DFT results

PBEsol predicts that V(Pd)^{×} in La2PdSi3 (P6/mmm, no. 191) (calculated in a cell of 24 atoms) has a density of electronic states g(E) within roughly 0.4 eV on either side of the Fermi level of 0.477 states/eV per atom.